DFT results

| formula | space group | case | theory | remark | result |
|---|---|---|---|---|---|
| ZrBr2 | P-1 | - | r²SCAN+rVV10 and HSE06 | - | ion-clamped dielectric constant 5.99; ε0 − ε∞ 1.82; refractive index (RI) 2.45; birefringence Δn 0.332; sub-bandgap reflectance 0.176; clamped-ion polarisability 12.3 Å³ per formula unit |
| Cu3VO6 | Cmc21 | - | r²SCAN and HSE06 | - | ion-clamped dielectric constant 4.81; ε0 − ε∞ 6.49; refractive index (RI) 2.19; birefringence Δn 0.497; sub-bandgap reflectance 0.140; clamped-ion polarisability 16.6 Å³ per formula unit |
| Ca2GeB2O7 | P-421m | at 300 K | r2SCAN meta-GGA | - | lattice contribution to the thermal conductivity 7.1 W m-1 K-1; lattice thermal conductivity without isotope scattering 7.2 W m-1 K-1; phonon thermal conductivity κph in grains of size 100 nm 4.6 W m-1 K-1; phonon thermal diffusivity 2.8 mm²/s; isochoric volumetric heat capacity 2.54 MJ/(m³ K); mode-heat-capacity-weighted average anharmonic linewidth as a percentage of frequency 1.7 |
| BaGe2As2 | P42mc, no. 105 | - | r²SCAN+rVV10 and r²SCAN | signs depend on the cell's orientation | piezoelectric stress coefficient e15 -0.04 C m⁻²; piezoelectric stress coefficient e31 0.04 C m⁻²; piezoelectric stress coefficient e33 0.03 C m⁻² |
| InGeSe3 | P-31m, no. 162 | - | r²SCAN+rVV10 | - | per-axis rms displacement of In atoms from equilibrium at 0 K 0.043 angstrom; per-axis rms displacement of Ge atoms from equilibrium at 0 K 0.042 angstrom; per-axis rms displacement of Se atoms from equilibrium at 0 K 0.044 angstrom |
| ordered MgTe0.5Se0.5 | R3m, no. 160 | - | r²SCAN+rVV10 | - | minimum Mg–Se interatomic distance 2.57 angstrom; minimum Mg–Te interatomic distance 2.74 angstrom |
| ScYTeO6 | P-31c, no. 163 | - | r2SCAN meta-GGA | - | highest polar LO phonon frequency 745 1/cm |
| γ-WFe2O6 | - | at T = 300 K | r²SCAN+U | - | 3rd-order/2nd-order force ratio in percent for thermal displacements with classical statistics 15; 100 × τ_4ph⁻¹/τ_total⁻¹ for heat-carrying modes 6; percent of lattice heat conduction due to interband phonon tunneling 13 |